C15 LaNi2 (space group Fd-3m), dilute Al solute
functional: DFT (r2SCAN)
remark: it replaces Ni; with a chemical potential of -0.3 eV for the replaced atom
heat of solution with respect to the pure elemental solute: -0.54 eV

Br8Ge2InRb (space group P-1)
functional: hybrid DFT (HSE06)
calculated single-layer band gap: 3.45 eV

InPd2Y2(100) surface (space group P4/mbm), a half-occupied layer of In termination above Pd
functional: DFT (r2SCAN)
average surface stress (f_xx + f_yy)/2 (positive in tension): 0.6 N/m

praseodymium oxybromide (space group P4/nmm), H interstitial defect (H_i)
functional: r2SCAN+rVV10 with HSE06 band edges
remark: 4f levels left out
transition level (+/-) above E_v: 3.66 eV
transition level (+/-) below E_c: 1.87 eV

AgCrF7(001) surface (space group Pnma), 2 F (out of CrF2) termination above F, Cr (out of CrF2), F, 2 F, F, Ag, Ag, F, 2 F, F, CrF2, F, F and CrF2, from the bulk band edges
functional: hybrid DFT (HSE06)
E_vac − E_CBM: 8.07 eV

BaO2Sr (space group R-3m), H interstitial defect (H_i), at the allowed chemical potentials that minimize its formation energy
functional: r2SCAN with HSE06 band edges
formation energy in the +1 charge state with the Fermi level at the valence band maximum: -1.52 eV
formation energy in the -1 charge state with the Fermi level at the valence band maximum: 4.75 eV

Cr1.25W3.75Si3 (space group I4/mcm), random alloy
functional: DFT (r2SCAN)
average magnitude of the local Cr spin moment (atomic spheres): 1.86 μB

AlCu2GaTe4 (space group I-4), self-trapped electron polaron
functional: r2SCAN+rVV10
remark: no self-trapped carrier was found
polaron stabilization energy: 0.00 eV